DFT results

Ni3TiHf2 (Pmmn, #59)
functional: DFT-r2SCAN
interband imaginary permittivity ε″ at 3 eV: 18
interband imaginary permittivity ε″ at 5 eV: 9.0